Li₂SiSe₃ (space group Cc) by PBEsol => energy of formation -0.86 eV per atom
FrK4Br5 (space group Immm), +2.4% uniaxial strain along [010] by PBEsol (remark: without LO-TO splitting) => top optical phonon 140 cm⁻¹
K2Zn2STe2 (space group C2/m) by PET-OMAD-S (machine-learned potential) => elastic Debye temperature 187.8 K
Hf2SnS4Se2 (space group P-3m1) by HSE06+D3 => calculated band gap 1.23 eV
PbSWO₆ (space group P3) by SevenNet-0 (machine-learned potential) => bulk modulus 39 GPa
Li₆SbO₅I (space group F-43m) by vdW-DF2 => mean electron mass 0.47 electron masses
LaNaS₂ (space group R3m) by HSE06 => energy of formation -1.97 eV per atom
Ti₃Ta₂NbV₃Ru₃ (space group Cmm2) by PBEsol => lowest optical phonon at the zone centre (negative if imaginary) 118.2 cm⁻¹
BiIn₃S₂Te₄ (space group R3m) by r²SCAN+D3(BJ) (remark: without LO-TO splitting) => top optical phonon 232 cm⁻¹
MgPd₂As (space group Fm-3m) by r²SCAN-L => density of states within about 0.2 eV of the Fermi level 0.412 states/eV per atom, mean Fermi velocity 5.530 10⁵ m/s
Sn₂SeTe (space group Pmmn) by r2SCAN => density 6.197 g/cm³, mean distance to the nearest neighbour 3.035 Å, lattice constant a 4.376 Å, lattice constant b 6.217 Å, lattice constant c 8.745 Å, mean distance from the Sn site to its 6 nearest neighbours 3.100 Å
Rb₂YGaBr₆ (space group R-3), using the Rb₂ScGaBr₆ cell parameters by HSE06 => calculated smallest direct gap 3.981 eV